| Crystal | System | Method | Si–P(leaving group) distance [angstrom] |
|---|---|---|---|
| third intermediate in the aqueous oxidation of the Si-P bond of SiH2(OH)-PH2 (a cluster model of phosphorus-doped silicon) by H2SO5 | 3 further explicit waters, etchant at 1 mol/L, its parts already together, multistep oxidation; at this point: adduct after the oxidant has split | B3LYP-D4/C-PCM | 2.682 |
| intermediate in the aqueous oxidation of the Si-P bond of SiH2(OH)-PH2 (a cluster model of phosphorus-doped silicon) by peracetic acid with HF | 3 further explicit waters, etchant at 1 mol/L, its parts already together, multistep oxidation; at this point: adduct | B3LYP-D4/C-PCM | 2.274 |
| first intermediate in the aqueous cleavage of the Si-P bond of SiF3-PH2 (a cluster model of phosphorus-doped silicon) by HF | 3 further explicit waters, etchant at 1 mol/L, associative path; at this point: adduct | B3LYP-D4/C-PCM | 2.259 |